Crystal, Symmetry, System, Theory, Remark, Result
SnCd2HgS4, Cmmm, -, HSE06, -, density of states N(E) averaged over approximately E_F ± 0.2 eV 0.159 states/eV per atom
AuCo2Zr2, Immm, -, r2SCAN, "doubtful: the cells may be in different spin or electronic states, so their differences needn't come from the stated change", volume 16.5 A^3/atom
Mn2B, I4/mcm, "+3% biaxial strain in the (001) plane, other dimensions held", r2SCAN, -, density of states N(E) averaged over approximately E_F ± 0.2 eV 0.828 states/eV per atom; energy relative to the unstrained structure 35.78 meV atom⁻¹; average in-plane stress (σ_xx + σ_yy)/2 (tensile > 0) 21.37 GPa
ordered Mg3Pd4Sb0.5As0.5, P2/m, "+1% biaxial strain in the (001) plane, other dimensions held", PET-MAD-S 1.6 (machine-learned potential), -, energy relative to the unstrained structure 2.197 meV atom⁻¹; average in-plane stress (σ_xx + σ_yy)/2 (tensile > 0) 2.145 GPa
Os2PuSi2, I4/mmm, -, PBEsol, -, formation energy -0.61 eV atom⁻¹
Al2In4P3Sb2As, R3, -0.75% biaxial strain in the (10-10) plane, GW (G0W0@r²SCAN), -, calculated minimum direct energy gap 0.545 eV
Fe2CaSi2, I4/mmm, -1% uniaxial strain along [001], HSE06, doubtful, volume 15.5 A^3/atom
InLaCa2S4, Imma, Imma order with 46% unlike pairs, r2SCAN, -, ρ_calc 3.744 g/cm^3; mean distance to the closest neighbouring atom 2.874 Å; length of lattice vector a 8.268 Å; cell length b 8.481 Å; unit-cell edge length c 11.69 Å
NiTa2O6, P42/mnm, -, PBEsol+DMFT, -, maximum PM-phase persistent d-shell moment 1.858 μ_B; highest instantaneous on-site magnetic moment of the d electrons 1.901 μ_B
ordered GeS0.25Te0.75, R3m, +1% biaxial strain in the (0001) plane, HSE06, -, calculated energy band gap 0.40 eV
SnNiRhSc, F-43m, -, PET-OMat-S (machine-learned potential), -, C44 65.40 GPa; Poisson's ratio from the Hill-averaged bulk and shear moduli 0.396; polycrystalline longitudinal sound velocity 4.652 km/s; transverse sound velocity v_t of the polycrystalline aggregate 1.930 km/s; elastic Debye temperature θ_D 256.9 K
Zr12AlSi5C6, P-62m, -, OFR2, -, density of states N(E) averaged over approximately E_F ± 0.4 eV 0.357 states/eV per atom